Formula; Space group; Theory; Volume [Å³/atom]
LiCa2Mg2AlN4; C2/m; r2SCAN meta-GGA; 12.2
V4O; P4/nmm; r2SCAN meta-GGA; 11.8
Au7Al4S10; Ibam; r2SCAN meta-GGA; 22.6
Lu5Si4; P21/c; r2SCAN meta-GGA; 21.3
PrUP2; P4/mmm; r2SCAN meta-GGA; 25.0
Ag3AuIn2(SO4)6; P-1; r²SCANh; 13.5
GaTiO3; C2/m; r2SCAN meta-GGA; 11.1
RbW18Mo8Bi4; P4/mmm; r2SCAN meta-GGA; 18.9
Ba2La14Al4O5Te2; I4/mmm; r²SCAN+rVV10; 26.8
CaSc2Se4; P2/m; r²SCAN+rVV10; 25.1
PbHf2O6; Pbcn; r2SCAN meta-GGA; 12.7
HfBi; P4/nmm; optB86b-vdW; 25.6